compound, space group, system, functional, remark, result
ZrSSe, P-3m1, "sheet, 3 layers", DFT-PBE, doubtful, E_vac − E_VBM 5.97 eV
TaSi2C3, "P3m1, no. 156", "Nb-on-Ta substitution (site 2 of 2), 1 of 8 replaced", DFT-PBEsol, -, unit-cell edge length a 3.161 Å; unit-cell edge length c 16.00 Å; mean dopant–neighbour distance over the 4 closest atoms 2.061 Å; change in average atomic volume -0.052 %
ordered Ge1.5Si1.5N4, "R-3m, no. 166", "neutral vacant N site (next to 3 Ge and 1 Si), calculated in a cell of 28 atoms", DFT-r2SCAN, -, mean radial displacement of the defect's first coordination shell (positive outward) 0.002 Å; largest displacement of a host atom 0.030 Å
Ta2O5 (tantalum pentoxide), "Cmmm, no. 65", "W-on-Ta substitution, 1 of 8 replaced", DFT-PBEsol, -, unit-cell edge length a 3.834 Å; b-axis lattice constant 13.00 Å; unit-cell edge length c 3.857 Å; mean dopant–neighbour distance over the 6 closest atoms 1.946 Å; change in average atomic volume -0.613 %